First-principles data

At the HSE06 on r2SCAN geometries level, an In atom (bonded to 6 O; to 5 O without the defect; 3.17 Å from the defect) at an O vacancy holding one H (charge -1; as H on metal; the missing O was bonded to 1 In and 2 Ga; nearest metals In at 1.7 Å, Ga at 1.9 Å, Ga at 1.9 Å, Ga at 3.2 Å and Ga at 3.6 Å) in amorphous In-Ga-Zn-O (In:Ga:Zn = 1:4:1) (remark: such values missed their lab check, which had only other elements; a learned potential made the glass; metals trap two of the electrons, and in HSE06 such forms are almost never as stable as charge +1) shows a quadrupole coupling C_Q of ¹¹⁵In of -123 MHz.
According to r2SCAN+rVV10, a loss peak (mostly the symmetric C-H stretch of CH3 bonded to O) in the infrared difference spectrum (after less before, reacting groups only, field normal to the surface, 20 cm-1 line width) of the step OMe* → O* + CH3* (earlier: OMe is adsorbed alone) on clean Rh(111) (1.0 nm² cell) (remark: not checked against measurements; the product may have lower forms) has an infrared intensity lost (per cell, as that of one line of the same height) of 21 km/mol.
At the rev-vdW-DF2//r2SCAN+rVV10 level, the etch step (*O)SiF3 + HF(g) + H2O(g) → *OH + H2O(g) + SiF4(g) (HF breaking the last Si-O back bond, with H2O as the proton's relay; once the site has reacted with 1 HF) on hydroxylated α-quartz SiO$_2$(0001) with 9.7 geminal silanols per nm² (1.44 nm² cell) (remark: r2SCAN+rVV10 missed its lab check on barriers; a higher saddle may lie on the way) shows a transition-state energy (relative to the separated reactants) of -0.02 eV.
At the RPBE on rescaled r2SCAN geometries level, an isolated 0.45 nm thick (001) slab of AlCu$_3$ (#59) (with the a axis shorter than b, 4 atomic layers, both faces Al/Cu-terminated and cut 0.77 Å above the next Cu layer, 300 K, current along [010]) (remark: not checked against measurements) shows a ballistic conductance per width of 7.87 G₀/nm, a ballistic conductance per cross-sectional area of 1.33 ×10¹⁵ S/m², a ratio to the bulk's ballistic conductance per area of 1.40 and a ratio to the bulk's conductivity (at the same constant relaxation time) of 1.49.
According to r2SCAN with a full core hole, an O atom (neighbours Ga at 1.87 Å (which has 4 O), Ga at 1.97 Å (5 O), Ga at 1.99 Å (5 O)) in amorphous Ga2O3 (defect-free, quenched sample 1, 1 eV broadening, energy scale calibrated to ZnO's measured peak) (remark: such values missed their lab check; a learned potential made the glass) has an onset of the O K-edge absorption (where the cross-section reaches 0.25 Mb) of 532.47 eV, a centroid of the O K-edge absorption (over 528 to 548 eV) of 538.80 eV, a peak energy of the O K-edge absorption (1st of 3 peaks) of 534.9 eV, a peak energy of the O K-edge absorption (2nd of 3 peaks) of 539.3 eV and a peak energy of the O K-edge absorption (3rd of 3 peaks) of 541.5 eV.
At the HSE06 ΔSCF on r2SCAN geometries level, an O atom (neighbours Zn at 1.96 Å (which has 4 O), In at 2.11 Å (5 O), In at 2.23 Å (6 O), In at 2.46 Å (5 O); 2.14 Å from the defect) at an O vacancy (charge +2; the missing O was bonded to 2 In and 1 Ga; nearest metals In at 1.7 Å, Ga at 2.1 Å, In at 2.5 Å, Ga at 2.8 Å and Zn at 3.0 Å) in amorphous In-Ga-Zn-O (In:Ga:Zn = 2:3:1) (remark: not checked against measurements; a learned potential made the glass; includes a lasting rearrangement of the glass; without the cell's charged background, about 0.2 eV higher per unit of positive charge) shows a core-level O 1s binding-energy shift (relative to its element's mean in the defect-free film) of 0.64 eV.
At the LAK on r2SCAN geometries level, an O atom (bonded to 2 In and 1 Zn; to 2 In and 2 Zn without the defect; 1.67 Å from the defect) at interstitial H (charge -1; as a hydroxyl; nearest metals Zn at 2.5 Å, Zn at 2.6 Å, Zn at 2.6 Å, Zn at 2.6 Å and In at 2.7 Å) in amorphous In-Ga-Zn-O (In:Ga:Zn = 1:1:2) (remark: such values missed their lab check; a learned potential made the glass; it may ionize in a larger cell; metals trap two of the electrons, and in HSE06 such forms are almost never as stable as charge +1; includes a lasting rearrangement of the glass) shows a quadrupole coupling C_Q of ¹⁷O of 2.49 MHz.
At the PBEsol ΔSCF on HSE06 geometries level, a Si atom (bonded to 5 O at 1.69 to 1.79 Å; bonded to the added O; 2.1 Å into the amorphous SiO2 from the interface) at interstitial O (charge -2; 1.6 Å into the amorphous SiO2 from the interface) in a stack of a-SiO$_2$/a-InGaZnO$_4$ stack (remark: atoms' shifts narrowly missed their lab check; one small model of the interface; includes a wider rearrangement of the stack; atoms move off their sites; the frozen core made Si's shifts 12% too large in test molecules) shows a core-level Si 2p binding-energy shift (relative to the same atom without the defect) of -1.33 eV, an initial-state part of the Si 2p shift (relative to the same atom without the defect) of -1.06 eV and a final-state (screening) part of the Si 2p shift (relative to the same atom without the defect) of -0.27 eV.
At the r2SCAN+rVV10 level, the band of the antisymmetric Si-Cl stretch of Cl bonded to Si (one mode per cell) at the reacting site after the step SiH2Cl2(g) → SiHCl2* + H* (at an adatom and the nearest rest atom (bare Si and bare Si)) on adsorbate-free Si(111)-2×2 surface with adatoms (1.5 nm² cell) (remark: the product may have lower forms) shows a harmonic wavenumber of 562 cm-1.
According to r2SCAN ΔSCF on r2SCAN+rVV10 geometries, a Co atom (bonded to 4 C and Co) of intact adsorbed dicobalt hexacarbonyl tert-butylacetylene on NiSi(010) (clean surface, Pnma indexing, b = shortest axis) (coverage 0.44 per nm²) (remark: not checked against measurements; the thin slab distorts; the surface is metastable, as it has a lower form; partly dissociated, with a bond stretched by over 18%; a bond of the surface opens; less sure for a transition metal in a compound) has a core-level Co 2p3/2 binding-energy shift (relative to Co bonded to 5 C and Co in gaseous CCTBA, after adding the adsorbate-free surface's work function) of -2.39 eV, an initial-state part of the Co 2p3/2 shift (relative to Co bonded to 5 C and Co in gaseous CCTBA, after adding the adsorbate-free surface's work function) of -0.24 eV and a final-state (screening) part of the Co 2p3/2 shift (relative to Co bonded to 5 C and Co in gaseous CCTBA, after adding the adsorbate-free surface's work function) of -2.15 eV.
At the r2SCAN level, Zr on In's site next to interstitial O in bixbyite In2O3 (Ia-3) (charge -1, C1 symmetry, local vibrational mode: the 3rd highest of 5, mostly of atoms other than the defect's O) (remark: may lie within the host's longitudinal optical band) shows a share of the mode's kinetic energy (on an O 2.46 Å from the defect's O) of 0.37, a share of the mode's kinetic energy (on an O 2.54 Å from the defect's O) of 0.15, a share of the mode's kinetic energy (on the defect's O) of 0.10, a share of the mode's kinetic energy (on a nearby O) of 0.09, a share of the mode's kinetic energy (on an O 2.58 Å from the defect's O) of 0.03 and a share of the mode's kinetic energy (on an O 2.66 Å from the defect's O) of 0.02.
At the PBEsol ΔSCF on r2SCAN geometries level, a N–La defect pair (N$_{\mathrm{O}}$–La$_{\mathrm{Hf}}$) in HZO (HfZrO$_4$) (#7) (polar orthorhombic phase, Hf and Zr in alternate (001) planes, charge +2, on the O site with 2 Hf at 2.12 to 2.24 Å and 2 Zr at 2.15 to 2.26 Å, atom: Hf with 7 O at 1.96 to 2.80 Å and 1 N at 2.13 Å, 2.1 Å from the defect) (remark: such values missed their lab check, which had only other elements; the frozen core may make Hf's shifts 10 to 20% too large) shows a core-level Hf 4f binding-energy shift (relative to the perfect crystal) of 0.01 eV.
According to HSE06, Ti on Mg's site next to interstitial H in MgO (Fm-3m) (charge 0, spin 1/2, about Cs symmetry, nucleus: O with 5 Mg at 2.00 to 2.25 Å, 1 H at 2.01 Å and 1 Ti at 2.18 Å, 2.18 Å from the atom with the most spin) (remark: the sign means little, as η is near 1) has a quadrupole coupling eQVzz/h of ¹⁷O of -1.21 MHz and a field-gradient asymmetry η of 0.95.
At the DD-r2SCAN level, a C vacancy defect neighboring vanadium replacing Si in 4H-silicon carbide (on the hexagonal site of C and the hexagonal site of Si, net spin 1 μB at charge +2 and 2 μB at charge +1, in a metastable form at charge +2) (remark: such values missed their lab check) shows an emission width at 0 K (electron capture at charge +2) of 0.36 eV.
At the r2SCAN+rVV10 level, the reaction O(surface) + 1/2 S2(g) → S(surface) + 1/2 O2(g) on initially bare α-MoO3(010), after replacing 7.0 O per nm² by S (1.29 nm² cell) (remark: not checked against measurements; the slab may be too thin) shows a mean reaction energy (from zero up to this coverage) of 1.54 eV.
According to G0W0@r2SCAN + r2SCAN relaxation energies, Ir replacing Al in Al$_3$InP$_4$ (#215) (an ordered alloy) (remark: spin-orbit coupling matters here, and is left out; less sure for a partly filled d or f shell; the host's gap may be too narrow; not converged with the cell's size; not checked against measurements) has a transition level above valence band (+2/+1) of 0.38 eV and a transition level above valence band (0/-1) of 1.77 eV.
According to PBEsol on r2SCAN geometries, Re diffusion by exchange with a vacancy in platinum dialuminide (PtAl$_2$) (#225) (on Al's site, paired with a vacancy of Al) (remark: not checked against measurements; a structure wasn't relaxed in its final electronic state; activation energies built on it missed their lab check) has a migration barrier (in all three dimensions) of 2.10 eV and a top of the highest hop in which the guest moves (above the lowest guest-vacancy pair) of 2.15 eV.
According to PBEsol + harmonic transition-state theory on rescaled r2SCAN geometries and vibrations, N$_{\mathrm{i}}$ migration in tantalum hemicarbide (Ta$_2$C) (#164) (in the fastest direction, within the (001) plane, under 1 bar each of NH3 and H2, as if the solution stayed dilute and no compound formed) (remark: not checked against measurements; one saddle of the network is mostly a move of host atoms, with an assumed prefactor; beyond the dilute limit, so only a formal value) has a log10 of the permeability in atoms/(m s) (100 °C) of -3.5, a log10 of the permeability in atoms/(m s) (400 °C) of 8.5 and a log10 of the permeability in atoms/(m s) (800 °C) of 14.3.
At the HSE06 level, a vacancy–Zn defect pair (Vac$_{\mathrm{As}}$–Zn$_{\mathrm{Ga}}$) in cubic gallium arsenide (charge +1, spin 1/2, about Cs symmetry, nucleus: As with 4 Ga at 2.45 to 2.47 Å, 2.45 Å from the atom with the most spin) (remark: this charge is never the stable one; the isotropic part lacks core polarization; in a test radical the isotropic part was over 25% off the all-electron value) shows an isotropic ⁷⁵As hyperfine coupling a of 40.8 MHz and an axial ⁷⁵As hyperfine coupling b (A∥ = a + 2b) of 14.8 MHz.
At the HSE06 level, As replacing N in Al$_7$BN$_8$ (#8) (an ordered alloy, on the 2a site with 1 B + 3 Al neighbours at a mean 1.83 Å, with the pure elements as reservoirs) (remark: not checked against measurements) shows a formation energy with Fermi level in mid gap of 5.11 eV, a most stable charge with Fermi level in mid gap of 0.00 e, a formation energy with Fermi level at valence band top (charge +2) of 2.34 eV and a formation energy with Fermi level at valence band top (charge 0) of 5.11 eV.
According to transition-state theory on r2SCAN+rVV10, the isolated Ta adatom on Ir(111) at an A step (square microfacet) (remark: this method missed its lab check on barriers) has a rate per path of hopping along the step's foot (25 °C) of 1.6e-05 s⁻¹, a rate per path of hopping along the step's foot (100 °C) of 0.049 s⁻¹, a rate per path of hopping along the step's foot (250 °C) of 440 s⁻¹ and a rate per path of hopping along the step's foot (400 °C) of 69000 s⁻¹.
According to r2SCAN ΔSCF, La on Hf's site next to Ta on Hf's site in monoclinic HfO2 (P21/c) (charge 0, atom: O with 1 Ta at 1.93 Å, 1 Hf at 2.11 Å and 1 La at 2.44 Å, 1.9 Å from the defect) (remark: such values missed their lab check) has a core-level O 1s binding-energy shift (relative to the same site in the perfect crystal) of 0.08 eV, a core-level O 1s binding-energy shift (relative to the mean over O's sites in the perfect crystal) of -0.17 eV, an initial-state part of the O 1s shift (relative to the same site in the perfect crystal) of 0.31 eV and a final-state (screening) part of the O 1s shift (relative to the same site in the perfect crystal) of -0.23 eV.
At the TASK on r2SCAN geometries level, bulk SiGe (F-43m) in which 3.12% of the silicon sites are occupied by selenium (impurity density 7.3×10²⁰ cm⁻³) (ordered alloy, periodic array of neutral dopants, at the undoped r2SCAN lattice, site symmetry -43m, no spin-orbit coupling) (remark: not checked against measurements; its carriers are neither clearly free nor bound) shows a shift of the valence band edge on doping (aligned at the host's cores) of -0.102 eV, a spectral weight kept by the valence band edge of 96 % and a share of the valence band edge on Se of 2.1 %.
According to HSE06 on r2SCAN geometries, an O atom (bonded to 1 In, 2 Ga and 1 Zn; 3.85 Å from the defect) at interstitial H (charge -1; as H on metal; nearest metals In at 1.8 Å, Ga at 1.9 Å, Ga at 2.7 Å, Ga at 3.2 Å and In at 3.2 Å) in amorphous In-Ga-Zn-O (In:Ga:Zn = 2:1:1) (remark: such values missed their lab check; a learned potential made the glass; the structure isn't a minimum in HSE06; usually not the lowest form at this charge; includes a lasting rearrangement of the glass) has a quadrupole coupling C_Q of ¹⁷O of 3.72 MHz.